Simulation summary

| crystal | case | method | remark | result |
|---|---|---|---|---|
| bare Ru(0001) | reaction Ru(C6H6)(chd) → C12H13Ru* + H* (by C-H scission; Ru(C6H6)(chd) = (benzene)(1,3-cyclohexadiene)ruthenium) at a full inhibitor layer of butanethiol (bound by BuSH → C4H9S* + ½ H2; 5.7 per nm²), less one molecule per cell,, 1.57 nm² cell | r2SCAN+rVV10 | an unconfirmed saddle | reacting C-H distance at the transition state 1.42 angstrom; reacting H-Ru distance at the transition state 1.64 angstrom; reacting C-Ru distance at the transition state 2.15 angstrom |
| bare W(110) | reaction Hf(NMe2)4 → C8H23HfN4* + H* (by C-H scission; Hf(NMe2)4 = tetrakis(dimethylamido)hafnium) at a full inhibitor layer of trimethoxy(propyl)silane (bound by Si(nPr)(OMe)3 → SiC5H13O2* + CH2O* + ½ H2; 2.0 per nm²), less one molecule per cell,, 1.48 nm² cell | r2SCAN+rVV10 | the reference layer relaxed to a lower form | reacting C-H distance at the transition state 1.47 angstrom; reacting H-W distance at the transition state 1.84 angstrom; reacting C-W distance at the transition state 2.51 angstrom |